{"formula": "Pt5Fe4Mn", "sg": "P2/m", "xc": "DFT-PBE", "remark": "not the ground state", "magnetic moment [Bohr magnetons per atom]": 1.7}
{"formula": "RuPbO3", "sg": "Pm-3m", "xc": "DFT-PBE", "magnetic moment [Bohr magnetons per atom]": 0.4}
{"formula": "NaMn3F7", "sg": "Imma", "xc": "DFT-r2SCAN", "magnetic moment [Bohr magnetons per atom]": 0.0}
{"formula": "NbHf2VO8", "sg": "I-4", "case": "on the lattice of AlHf2NbO8", "xc": "TPSS", "magnetic moment [Bohr magnetons per atom]": 0.2}
{"formula": "CrNb2Mg2O8", "sg": "C2/c", "xc": "DFT-r2SCAN", "magnetic moment [Bohr magnetons per atom]": 0.0}
{"formula": "ordered CsHf0.5Ti0.5Br3", "sg": "P-3m1", "xc": "DFT-r2SCAN", "magnetic moment [Bohr magnetons per atom]": 0.2}
{"formula": "VPtTe4", "sg": "P2/m", "case": "at 8 GPa", "xc": "DFT-PBE", "magnetic moment [Bohr magnetons per atom]": 0.3}
{"formula": "ReTiW2S8", "sg": "P3m1", "xc": "DFT-PBEsol", "magnetic moment [Bohr magnetons per atom]": 0.0}
{"formula": "B2 ZnMn", "case": "+1.6% biaxial strain in the (001) plane", "xc": "DFT-r2SCAN", "magnetic moment [Bohr magnetons per atom]": 0.0}
{"formula": "NbRuSr2O6", "sg": "I4/m", "case": "+1.5% biaxial strain in the (001) plane", "xc": "DFT-PBE", "magnetic moment [Bohr magnetons per atom]": 0.1}
{"formula": "CrNaAsO4", "sg": "P-1", "xc": "PBE+U", "magnetic moment [Bohr magnetons per atom]": 0.6}
{"formula": "NiOCl", "case": "sheet, on the lattice of CrOCl", "xc": "DFT-PBE", "magnetic moment [Bohr magnetons per atom]": 0.2}